Formula	Case	Theory	Remark	Quadrupole coupling eQVzz/h of ²⁷Al [MHz]
AlN (aluminum nitride)	substitutional beryllium impurity at the aluminum site complexed with a substitutional magnesium impurity at the aluminum site, charge 0, spin 1, about C1 symmetry, nucleus: Al with 4 N at 1.83 to 1.89 Å, 1.89 Å from the atom with the most spin	r²SCAN on HSE06 geometries	the sign means little, as η is near 1	4.91